Simulation summary

According to r2SCAN, MnAu₅Zn₄ in P4/mmm has a colour parameter L* of 85, an a* value of 5, a b* value of 4 and a C*ab of 7.
According to r2SCAN, Ba₂PtZn₃Ga₄ in P4̄m2 has a colour parameter L* of 81, an a* value of 0.00, a b* value of 6 and a C*ab of 6.
At the r2SCAN level, YbNiH₃ in Pm3̄m shows a colour parameter L* of 61, an a* value of -6, a b* value of -8 and a C*ab of 10.
According to r2SCAN+rVV10, SrLa2SnO in P4/mmm has a colour parameter L* of 71, an a* value of -3, a b* value of -5 and a C*ab of 5.
According to r2SCAN, SbAs₃ in Pmm2 has a colour parameter L* of 83, an a* value of 0.00, a b* value of -2 and a C*ab of 2.
At the r2SCAN level, SrLa2Rh in P63/mmc shows a colour parameter L* of 72, an a* value of 4, a b* value of 2 and a C*ab of 5.
At the r2SCAN+rVV10 level, chromium diselenide in P3̄m1 shows a colour parameter L* of 63, an a* value of 0.00, a b* value of -6 and a C*ab of 6.
At the r2SCAN level, Y₆NiRh₅ in Cmmm shows a colour parameter L* of 71, an a* value of 10, a b* value of 8 and a C*ab of 13.
At the r2SCAN level, Pd₈Sn₂Bi in C2/m shows a colour parameter L* of 78, an a* value of 1, a b* value of 2 and a C*ab of 2.
According to r2SCAN, NaBaRh₄P₄ in Cmmm has a colour parameter L* of 68, an a* value of -1, a b* value of -2 and a C*ab of 3.
According to r2SCAN, Sc₂RhAl in Fm3̄m has a colour parameter L* of 62, an a* value of 3, a b* value of -12 and a C*ab of 13.
According to r2SCAN, ErRh₂Ge₂ in I4/mmm has a colour parameter L* of 76, an a* value of 0.00, a b* value of 7 and a C*ab of 7.